According to r²SCAN, La₃Zn₄Ga₄ in No. 71 has a G of 43 GPa and an E of 108 GPa.
According to r²SCAN+rVV10, a (211) slab of K₂HgSnTe₄ in No. 121 has a γ_surf of 0.38 J/m2.
According to r²SCAN, Os₂Zn₂B in No. 63 has a formation energy E_f of the most favorable swap defect between two different elements of -0.13 eV.
At the GGA-PBEsol level, ZrTa₃N₆ in No. 11 shows a V/N of 10.8 Å^3/atom.